First-principles data

Formula & Symmetry & Functional & Result & experimental value \\
\hline
VN & P63/mmc, No. 194 & r2SCAN meta-GGA & shear modulus 249.9 GPa; elastic modulus 607 GPa & VN (NaCl type, Fm-3m): shear modulus = 142 GPa; VN (cubic, Fm-3m): Young's modulus = 380 GPa (298 K) \\
ScRh4Al8 & I4/mmm, No. 139 & GGA-PBE & mean atomic volume 15.5 Å3/atom & - \\
CaHfS3 & Cmcm, No. 63 & rev-vdW-DF2 & ρ 5.06 g/cc & - \\
Mg4Ni2GeO8 & I4/mmm, No. 139 & r2SCAN+U & maximum atomic magnetic moment μ_max 1.66 μB; μ_0M_s 0.00 T; energy of the lowest non-ferromagnetic order relative to the ferromagnetic state -117 meV per magnetic atom & - \\